DFT results

| Crystal | Space group | Case | Method | Computed bandgap energy [eV] | observed |
|---|---|---|---|---|---|
| Al₂Au₂Zr | C2/m | - | r2SCAN | 0.00 | - |
| Zn₂OCN₂ | P4̄m2 | - | r2SCAN+rVV10 | 2.40 | - |
| InTlSe₂ | I4/mcm | start: r²SCAN | GW (G0W0@r2SCAN) | 1.39 | band gap 1.21 eV (single crystal, indirect) |
| InTiC | C2/m | - | r2SCAN | 0.00 | - |